First-principles data

Crystal & System & Theory & Remark & Result \\
\hline
TiN (100), bare & reaction [C6H13S]* + MoO2Cl2 → Cl* + [C6H13S]MoO2Cl at a full inhibitor layer of hexanethiol (bound by HexSH → C6H13S* + ½ H2; 5.6 per nm²), less one molecule per cell,, 1.78 nm² cell, gas at 10 Pa & transition-state theory on r2SCAN+rVV10 & not checked against measurements; its electronic state is in doubt; with estimated vibrations & Arrhenius activation energy of desorption of the gaseous product (400 °C) 1.31 eV; log10 of the prefactor of desorption of the gaseous product in s⁻¹ (400 °C) 21.0; log10 of the rate constant of desorption of the gaseous product in s⁻¹ (400 °C) 11.2 \\
OH-terminated amorphous Al2O3 (7.2 OH nm⁻²) & reaction O-H* + MoO2Cl2 → O-MoO2Cl* + HCl at a full inhibitor layer of trichloro(propyl)silane (bound by Si(nPr)Cl3 + H* → SiC3H7Cl2* + HCl; 2.7 per nm²), less one molecule per cell,, 1.11 nm² cell, gas at 10 Pa & transition-state theory on ωB97M-V//r2SCAN+rVV10 & not checked against measurements; one patch of a glass that a learned potential made; the slab has a lower form; with estimated vibrations & Arrhenius activation energy of desorption of the gaseous product (400 °C) 0.47 eV; log10 of the rate constant of desorption of the gaseous product in s⁻¹ (400 °C) 12.6 \\
Cu(111) (clean surface) & reaction [C6H6N]* + Hf(OiPr)4 → OiPr* + [C6H6N]Hf(OiPr)3 (Hf(OiPr)4 = tetraisopropoxohafnium) at a full inhibitor layer of aniline (bound by aniline → C6H6N* + ½ H2; 5.4 per nm²), 1.48 nm² cell, gas at 10 Pa & transition-state theory on optB88-vdW//r2SCAN+rVV10 & not checked against measurements; a surface atom is drawn up, over an unknown barrier; with estimated vibrations & Arrhenius activation energy of desorption of the gaseous product (250 °C) 2.04 eV; log10 of the rate constant of desorption of the gaseous product in s⁻¹ (250 °C) -0.4 \\
a-Si3N4 with an areal density of 4.3 per nm² for NH2 and 4.3 per nm² for NH & reaction N-H* + HfCp2Me2 → N-Hf(C5H5)2Me* + CH4 (HfCp2Me2 = bis(cyclopentadienyl)dimethylhafnium), 1.16 nm² cell, gas at 10 Pa & transition-state theory on ωB97M-V//r2SCAN+rVV10 & not checked against measurements; its edge-sharing tetrahedra may be unusually reactive; one patch of a glass that a learned potential made; the slab has a lower form & Arrhenius activation energy of desorption of the gaseous product (250 °C) 0.11 eV; log10 of the rate constant of desorption of the gaseous product in s⁻¹ (250 °C) 12.5 \\
OH-terminated amorphous SiO2 (4.1 OH nm⁻²) & reaction O-H* + TiBr4 → O-TiBr3* + HBr, 1.45 nm² cell, gas at 10 Pa & transition-state theory on optB88-vdW//r2SCAN+rVV10 & not checked against measurements; one patch of a glass that a learned potential made; the slab has a lower form & Arrhenius activation energy of desorption of the gaseous product (250 °C) 0.26 eV; log10 of the rate constant of desorption of the gaseous product in s⁻¹ (250 °C) 12.7 \\
amorphous HfO2 with 6.7 OH per nm² & reaction [C6H6N]* + HfI4 → I* + [C6H6N]HfI3 at a full inhibitor layer of aniline (bound by aniline + OH* → C6H6N* + H2O; 4.2 per nm²), 1.19 nm² cell, gas at 10 Pa & transition-state theory on HSE06-D3(BJ)//r2SCAN+rVV10 & not checked against measurements; one patch of a glass that a learned potential made; with estimated vibrations & Arrhenius activation energy of desorption of the gaseous product (250 °C) 1.16 eV; log10 of the rate constant of desorption of the gaseous product in s⁻¹ (250 °C) 8.5 \\
amorphous Ta2O5 with 4.7 OH per nm², carrying the product of O-H* + Ru(dmbd)(CO)3 → O-Ru(CO)3(dmbd·H)* & reaction Ru(CO)3(dmbd·H)* + H2 → RuH(CO)3* + dmbd·H2, 1.27 nm² cell, gas at 10 Pa & transition-state theory on optB88-vdW//r2SCAN+rVV10 & not checked against measurements; one patch of a glass that a learned potential made; the precursor's own reaction is doubtful; the slab has a lower form & Arrhenius activation energy of desorption of the gaseous product (250 °C) 0.90 eV; log10 of the rate constant of desorption of the gaseous product in s⁻¹ (250 °C) 9.5 \\
Ru(0001) (clean surface) & reaction C2H5O* + H2O → EtOH + OH* at a full inhibitor layer of ethanol (bound by EtOH → C2H5O* + ½ H2; 5.7 per nm²), 1.57 nm² cell, gas at 10 Pa & transition-state theory on r2SCAN+rVV10 & this method missed its lab check on layers' densities and losses & Arrhenius activation energy of desorption of the gaseous product (250 °C) 0.88 eV; log10 of the prefactor of desorption of the gaseous product in s⁻¹ (250 °C) 18.2; log10 of the rate constant of desorption of the gaseous product in s⁻¹ (250 °C) 9.8 \\
OH-terminated amorphous TiO2 (4.1 OH nm⁻²) & reaction [C4H9S]* + Ru(tmm)(CO)3 → [C4H9S]Ru(tmm)(CO)2* + CO (Ru(tmm)(CO)3 = tricarbonyl(trimethylenemethane)ruthenium) at a full inhibitor layer of butanethiol (bound by BuSH + OH* → C4H9S* + H2O; 2.7 per nm²), less one molecule per cell,, 1.46 nm² cell, gas at 10 Pa & transition-state theory on HSE06-D3(BJ)//r2SCAN+rVV10 & not checked against measurements; one patch of a glass that a learned potential made; with estimated vibrations & Arrhenius activation energy of desorption of the gaseous product (250 °C) 0.19 eV; log10 of the rate constant of desorption of the gaseous product in s⁻¹ (250 °C) 12.5 \\
AlN(0001), with NH2 on three in four of the top Al atoms and NH3 on the rest & reaction Ru(tmm)(CO)3 → Ru(tmm)(CO)2* + CO (Ru(tmm)(CO)3 = tricarbonyl(trimethylenemethane)ruthenium), 1.00 nm² cell, gas at 10 Pa & transition-state theory on r2SCAN+rVV10 & not checked against measurements; the polar slab has an unscreened field & Arrhenius activation energy of desorption of the gaseous product (250 °C) 0.08 eV; log10 of the prefactor of desorption of the gaseous product in s⁻¹ (250 °C) 13.6; log10 of the rate constant of desorption of the gaseous product in s⁻¹ (250 °C) 12.8 \\
GaN(0001), with OH on three in four of the top Ga atoms and H2O on the rest & reaction OH* + BuSH → SBu* + H2O (BuSH = butanethiol), 1.05 nm² cell, gas at 10 Pa & transition-state theory on rev-vdW-DF2//r2SCAN+rVV10 & not checked against measurements; other bonds change too; the polar slab has an unscreened field; the slab has a lower form & Arrhenius activation energy of desorption of the gaseous product (250 °C) 0.43 eV; log10 of the rate constant of desorption of the gaseous product in s⁻¹ (250 °C) 12.5 \\
Cu2O(100) with 5.6 bridging OH/nm² (model of native copper oxide) & reaction Ru(EtCp)2 → C14H17Ru* + H* (by C-H scission, and then H2O leaves to the gas; Ru(EtCp)2 = bis(ethylcyclopentadienyl)ruthenium) at a full inhibitor layer of (dimethylamino)trimethylsilane (bound by SiMe3(NMe2) + H* → SiC3H9* + C2H7N; 2.8 per nm²), 1.43 nm² cell, gas at 10 Pa & transition-state theory on HSE06-D3(BJ)//r2SCAN+rVV10 & not checked against measurements; a surface atom is drawn up, over an unknown barrier; with estimated vibrations & Arrhenius activation energy of desorption of the gaseous product (250 °C) 1.31 eV; log10 of the rate constant of desorption of the gaseous product in s⁻¹ (250 °C) 3.8 \\
Mo(110) (clean surface) & reaction C5H13O2Si* + H2O → C5H14O2Si + OH* at a full inhibitor layer of trimethoxy(propyl)silane (bound by Si(nPr)(OMe)3 → SiC5H13O2* + CH2O* + ½ H2; 2.0 per nm²), 1.54 nm² cell, gas at 10 Pa & transition-state theory on optB88-vdW//r2SCAN+rVV10 & r2SCAN+rVV10 missed its lab check on layers' densities and losses; other bonds change too & Arrhenius activation energy of desorption of the gaseous product (250 °C) 1.32 eV; log10 of the rate constant of desorption of the gaseous product in s⁻¹ (250 °C) 8.6 \\
(0001) face of 4H-SiC with a single OH on every outermost silicon & reaction O-H* + MoF6 → O-MoF5* + HF, 0.98 nm² cell, gas at 10 Pa & transition-state theory on rev-vdW-DF2//r2SCAN+rVV10 & not checked against measurements; on the hexagonally stacked one of this polytype's two terraces & Arrhenius activation energy of desorption of the gaseous product (250 °C) 0.33 eV; log10 of the rate constant of desorption of the gaseous product in s⁻¹ (250 °C) 12.5 \\